r2SCAN predicts that a Ga atom (bonded to 4 O; 3.38 Å from the defect) at interstitial H (charge +1; as a hydroxyl; nearest metals Ga at 2.3 Å, Zn at 2.4 Å, Zn at 2.6 Å, In at 2.8 Å and In at 2.8 Å) in InGaZnO4 with an amorphous structure (remark: such values missed their lab check; a learned potential made the glass; includes a lasting rearrangement of the glass; the sign means little, as η is near 1) has a ⁷¹Ga QCC (C_Q) of -16.9 MHz and an electric field gradient asymmetry parameter of 0.94.